Calculated properties

## GaIn4Sb5 (space group R3m)
PET-OMat-S (machine-learned potential) results
cell volume per atom: 35.3 Å³/atom